Computed values

Formula, Symmetry, System, Theory, Result
In3Se4 (indium selenide), "I-42m, tetragonal", (103) surface, r2SCAN+rVV10, γ_surf 0.29 J/m²
MgGeAs2, "I-42d, tetragonal", -, DFT-HSE06, calculated band gap 1.57 eV